Calculated properties

SnS-type Janus monolayer SnSiS₂ having Si–S atoms on the top face and Sn–S atoms on the bottom face, uniform polarization reversal at fixed lattice | r2SCAN+rVV10 (remark: not checked against measurements; the gap closes away from the polar form, so it's sensitive to the k-mesh) | switching barrier: 821.62 meV per 4-atom cell
AlN(101̄0) with one OH on each surface Al atom and one H on each surface N atom, Si atom (in SiH3; bonded to 3 H, and to O of the surface) of the adsorbed product of the step O-H* + SiH3(NiPr2) → O-SiH3* + HNiPr2, coverage 1.08 per nm² | HSE06 ΔSCF on r2SCAN+rVV10 geometries (remark: its lab check passed, but had no case like this; the surface is metastable, as it has a lower form; the product may have lower forms) | core-level Si 2p3/2 binding energy (from the vacuum level of the adsorbate-free surface, calibrated to one measured line): 106.16 eV
amorphous InGaZnO_x (In/Ga/Zn molar ratio 1/4/1), Ga atom (bonded to 4 O; to 5 O without the defect; 2.02 Å from the defect) at an O vacancy (charge 0; the missing O was bonded to 1 In and 2 Ga; nearest metals Ga at 1.3 Å, In at 1.9 Å, Ga at 2.0 Å, Zn at 3.3 Å and Ga at 3.4 Å) | LAK on r2SCAN geometries (remark: such values missed their lab check; a learned potential made the glass) | quadrupole coupling C_Q of ⁷¹Ga: -22.4 MHz
iridium (Fm3̄m), randomly placed W atoms on Ir sites, 5.8 per 100 lattice sites | r2SCAN on PBEsol geometries | rough share of the projected density of states at the Fermi level (on Ir): 96 % | rough share of the projected density of states at the Fermi level (on W): 4 %
gallium monoarsenide (F4̄3m), Ti on Ga's site at the As core of the Lomer edge dislocation, Burgers vector 1/2⟨110⟩, line along ⟨110⟩, glide plane (001), core structure: 5/7 ring, one defect per 16.0 Å of line | HSE06 on r2SCAN geometries (remark: the same calculation in r2SCAN missed its lab check in Si; may be much too strong, as the cell's other dislocations add to the shear; includes the potential of a charged line, which depends on the cell; the crystal between the cell's cores is strongly sheared) | binding energy to the dislocation (positive if they attract, Fermi level 47% of the way up the gap, charge -1 at the core and 0 in the bulk): 0.78 eV | binding energy to the dislocation (positive if they attract, charge -1): 1.31 eV
an extra Li atom in amorphous GeSe, charge +1, Fermi level at mid-gap, mean over cells' lowest sites | r2SCAN+rVV10 on r2SCAN geometries (remark: not checked against measurements; a learned potential made the glass) | solution energy (against bulk Li): -1.81 eV | solution energy (against a free Li atom): -3.43 eV
amorphous Al₂O₃ with 7.2 OH groups per square nanometer, reaction O-H* + TiCl4 → O-TiCl3* + HCl (first ligand exchange), 1.11 nm² cell | ωB97M-V//r2SCAN+rVV10 (remark: not checked against measurements; one patch of a glass that a learned potential made) | adsorption energy before reaction (negative if bound): -1.71 eV
α-quartz silicon(IV) oxide (P3₂21), H–Sn defect pair (Hᵢ–Sn_Si), in its lowest form at each charge | DD-r2SCAN (remark: the supercell may bias an open shell's anisotropy; not checked against measurements) | lowest principal value of the elastic dipole (positive if it expands the crystal) (charge 0): 4.3 eV | middle principal value of the elastic dipole (positive if it expands the crystal) (charge 0): 6.4 eV | highest principal value of the elastic dipole (positive if it expands the crystal) (charge 0): 11.7 eV